formula & symmetry & system & theory & remark & result \\
\hline
low-density amorphous InGaZnO₄ (5.24 g/cm³) & - & O atom (bonded to 2 Ga and 1 Zn; 2.97 Å from the defect) at an O vacancy (charge +2; the missing O was bonded to 2 Ga and 1 Zn; nearest metals Zn at 2.8 Å, Ga at 3.0 Å, Ga at 3.1 Å, Ga at 3.1 Å and Zn at 3.1 Å) & DFT (r2SCAN) & not checked against measurements; a learned potential made the glass; includes a lasting rearrangement of the glass; without the cell's charged background, about 0.2 eV higher per unit of positive charge; with the core hole its sign may differ & initial-state O 1s binding energy relative to the average for oxygen in the defect-free film 0.12 eV; O 1s binding energy shift in the initial-state approximation, relative to the same atom without the defect 0.40 eV \\
antiparallel bilayer of InSe in AbbA BaaB stacking & - & site letters run upward through the stack, cations lowercase and anions uppercase & DFT (LDA) & not checked against measurements & valence band maximum with respect to the top-surface vacuum level -5.825 eV; E_CBM w.r.t. the vacuum above the top surface -4.722 eV \\
amorphous Si₂N₂O network & - & reaction Si-O + H2O → Si-OH + H-O of one molecule with one Si-O bond, attack at the Si of one SiO3N1 unit, 1.63 Å bond picked for low saddle-point energy, leaving O shared by 2 Si with a bridging angle of 122° & PBE0-D3(BJ) on r2SCAN+rVV10 geometries & the same calculation in r2SCAN+rVV10 missed its lab check on reaction energies; a learned potential made the glass; the attacked bond doesn't fully break & energy change on reaction, starting from the free gas and the gas-free glass (negative when favoured) -0.53 eV \\
regular Si-N bond near the interface of Si3N4 on Si(001) & - & 0.5 Å into the Si from interface 1, total charge 0, reaction: Si-N + H2 → Si-H + H-N & HISS & one path at one site in one model; not checked against measurements & ΔE‡ (forward) 1.59 eV; reverse energy barrier 1.86 eV; total-energy change from initial to final state -0.27 eV \\
amorphous HfO₂ with 6.7 OH/nm² & - & full inhibitor layer of benzenethiol (bound by PhSH + OH* → C6H5S* + H2O), 1.19 nm² supercell, coverage of 4.2 molecules/nm² & r2SCAN+rVV10 & one patch of a glass that a learned potential made; the full layer is unfavourable at 200 °C and 100 Pa & largest pinhole diameter after desorption of the least strongly bound molecule 0.9 angstrom; van der Waals footprint of the molecules as a fraction of the surface area 0.97; diameter of the largest pinhole in the layer 0.9 angstrom; average height of each molecule's highest atom above the surface 4.6 angstrom \\
cubic magnesium oxide & Fm3̄m, no. 225 & F(O)–V(Mg) pair, energetically preferred configuration in each charge state & hybrid DFT (HSE06) & the supercell may bias an open shell's anisotropy; not checked against measurements & change in defect formation energy at -1.5% volumetric strain under hydrostatic deformation, charge state 0 27 meV; change in defect formation energy at +1.5% volumetric strain under hydrostatic deformation, charge state 0 -35 meV; change in defect formation energy at -2% biaxial strain in the (001) plane, most favorable orientation, charge state 0 -26 meV; change in defect formation energy at +2% biaxial strain in the (001) plane, most favorable orientation, charge state 0 -161 meV; ΔE_form (-1% strain, uniaxial stress ∥ [110], q = 0, most stable orientation) -5 meV; ΔE_form (+1% strain, uniaxial stress ∥ [110], q = 0, most stable orientation) -38 meV \\
α-cristobalite SiO₂(101) slab with single (Q3) silanols at a coverage of 4.9 nm⁻² & - & surface Si atom (bonded to 3 O, and to O of the adsorbate; 1.9 Å below the adsorbate-free surface's top heavy atom) beside reacted MeCHO (turned into C2H5O2 (with OH from the slab, on Si)), θ = 0.61 nm⁻² & r2SCAN+rVV10 & other products may be lower & minimum Si–O bond length 1.61 angstrom; distance from Si to its farthest bonded O neighbor 1.62 angstrom; silicon–oxygen bond distance to the adsorbate 1.61 angstrom \\
β-Si₃N₄ (0001) surface without adsorbates & - & surface Si atom (bonded to 3 N, and to O of the adsorbate; 0.3 Å below the adsorbate-free surface's top heavy atom) beside intact adsorbed acetylacetone (enol), θ = 0.67 nm⁻² & r2SCAN on r2SCAN+rVV10 geometries & the surface is metastable, as it has a lower form; at best metastable, as a reacted form is lower & Si Bader charge (ground state) 3.08 e; Bader charge on core-ionised Si, counting the hole's positive charge 3.05 e \\
few-layer WS₂ (N = 3) with AbA CaC AcA stacking order & - & site letters run upward through the stack, cations lowercase and anions uppercase & optB86b-vdW & not checked against measurements & unit-cell parameter frozen at the single-layer value 3.168 angstrom; layer-layer binding energy per vdW interface 25.14 meV Å⁻²; Δφ (electrostatic potential in vacuum, above minus below) 57.3 mV; out-of-plane polarization P_2D (positive upward) 0.507 pC/m \\
surface reaction cyclo[C(C(C)(CH₃))CHCHC(CH₂)CHCH](a) → cyclo[C(C(C)(CH₃))CHCHC(CH)CHCH](a) + H(a) on the Ru(101̄1) facet & - & - & r2SCAN+rVV10//rev-vdW-DF2 & not checked against measurements & reaction energy for separately adsorbed reactants and products -0.17 eV \\
atomic hydrogen incorporated interstitially just below the (110)-oriented Mo surface & - & weakest-bound of 8 H_ads per cell (14.3 nm⁻²) taken to its lowest-energy site with depth between 2.15 and 4.3 Å, the rest remaining H_ads & rev-vdW-DF2 & this method missed its lab check on pure metals & relative energy vs. surface H 1.23 eV \\
amorphous 2:2:1 indium-gallium-zinc oxide & - & Ga atom (bonded to 5 O; 3.86 Å from the defect) at interstitial H (charge +1; as a hydroxyl; nearest metals Ga at 2.5 Å, In at 2.7 Å, Ga at 2.8 Å, Zn at 2.8 Å and In at 2.9 Å) & LAK on r2SCAN geometries & such values missed their lab check; a learned potential made the glass & ⁷¹Ga quadrupolar coupling constant C_Q -4.0 MHz \\
Mg2Ni3Si & R-3m & - & PBEsol + Boltzmann transport & the same calculation in r2SCAN missed its lab check & phonon-limited electrical resistivity along a at 373 K 31.7 uOhm cm; ρ_c(373 K), phonon-limited 8.99 uOhm cm; phonon-limited electrical resistivity at 373 K, averaged over directions 17.2 uOhm cm \\
decomposition of surface-bound CH₂OH to surface-bound HCHO and hydrogen adatom on Ir(211) & - & - & optB88-vdW//rev-vdW-DF2 & not checked against measurements & reaction energy for separately adsorbed reactants and products -0.45 eV \\
the reaction Ni(dmap)2* + O* → Ni(CH3N(CH3)CH2C(CH3)O)(dmap)* + OH* on Ni(111) & - & dmap: 1-dimethylamino-2-propoxide & RPBE//rev-vdW-DF2 & this method puts whole depositions too far uphill & reaction energy for separately adsorbed reactants and products 0.53 eV \\
Pt adatom on a free-standing 1T-PtSe₂ monolayer with a nearest-neighbour Se divacancy across the layer, one vacancy in the top and one in the bottom face & - & - & RPBE on r2SCAN+rVV10 geometries & not checked against measurements; leaving the opening costs more & barrier to cross the sheet from its landing position 1.79 eV \\
clean α-Al₂O₃(0001) & - & reaction Al(HCOO)2* + HCOOH(g) → Al(HCOO)3* + H* (on O) at a top Al atom (originally bonded to 3 O), A = 1.37 nm² per surface cell & HSE06-D3(BJ)//r2SCAN+rVV10 & not checked against measurements & reaction energy of the ligand's uptake -2.11 eV \\
NiSi2 & - & (113) surface, fluorite structure, unreconstructed, terrace ending in a whole Si-Ni-Si layer, vicinal to (111), third lowest-energy edge termination in PBEsol at midway chemical potentials, whose least coordinated atom is Ni with 4 neighbours, with 1 fewer Si atom per period than the crystal and its terraces would have & DFT (PBEsol) & not checked against measurements & work function 4.46 eV \\
diamond cubic silicon & - & point defect Al(Si), q = -1, point group T_d & DFT (r2SCAN) & - & mean bond length d_Al–Si from the defect Al to its 4 nearest Si atoms (64-atom host supercell, 1×1×1 k-mesh) 2.410 angstrom; net integrated spin magnetization 0 Bohr magnetons \\
amorphous In-Ga-Zn oxide (In:Ga:Zn = 1:1:4) & - & O atom (bonded to 2 In and 2 Zn at 1.98 to 2.31 Å), defect-free, quenched sample 3 & HSE06 on r2SCAN geometries & such values missed their lab check; a learned potential made the glass & ¹⁷O quadrupole coupling constant (C_Q) 2.43 MHz \\
orthorhombic nickel monosilicide & Pnma, no. 62 & point defect Al(Ni) & RPBE + defect scattering theory & not checked against measurements & direction-averaged residual resistivity per atomic percent in the dilute limit 16.1 μΩ cm per at.% \\
RuI⁻ formation by electron attachment to gas-phase RuI₂ with loss of a neutral iodine atom & - & - & ωB97M-V//ωB97X-D3(BJ) & not checked against measurements & thermochemical threshold E_th(0 K) 1.01 eV \\
aluminum- and chlorine-doped TiO₂ anatase (1 Al in place of titanium and 1 Cl in place of oxygen in 8 formula units) & - & most stable configuration found, fully relaxed cell, P1 symmetry, ideal anatase axes with a ≤ b & DFT (LDA) & not checked against measurements; the cell is polar, so this may be a frozen ferroelectric's response; includes local shifts around the defects & P_ion (formal charges) 7.4 μC/cm² \\
cleavage of the Si–N bond of the silicon nitride cluster model Si(NH₂)₂(OH)-NHSiH₃ by NH₃ in aqueous solution & - & 3 added explicit waters, c(etchant) = 1 mol/L, along the associative path & ωB97M-V/C-PCM//B3LYP-D4 & this method missed its lab check & free energy of the Si–N bond-breaking transition state TS4 relative to the isolated reactants at 25 °C 96.3 kJ mol⁻¹; Gibbs free energy of the product complex relative to the separated reactants at 25 °C 29.7 kJ mol⁻¹ \\